Simulation summary

With PBEsol, we obtain for Cd at the Ga position (Cd_Ga) in Ti-Zn-Ga compound Ti₃Zn₂Ga (space group C2/m) (substituted fraction x = 1/6) an energy of substitution of 1.28 eV.
Calculations on Zn at the Al position (Zn_Al) (next to 8 Al and 4 Rh) in Rh-Al compound Rh₂Al₅ (space group P6₃/mmc) (substituted fraction x = 1/20) with PBEsol yield an energy of substitution of 0.55 eV.